α-cristobalite SiO2(101) with 4.9 single silanols per nm², band of the bend of OH bonded to Si (mixed with the Si-O stretch of OH bonded to Si; motion of the slab's own bonds; the 3rd highest in wavenumber of 3 such; one mode per cell) at the reacting site after the step O-Ru(C5H5)(CO)2* + H2O → O-Ru(OH)(CO)2* + CpH (earlier: RuCpEt(CO)2 binds at O-H and loses Et as C2H6), 1.6 nm² cell by rev-vdW-DF2 (remark: such values missed their lab check in r2SCAN+rVV10; the product may have lower forms) -> ν̃_harm 970 1/cm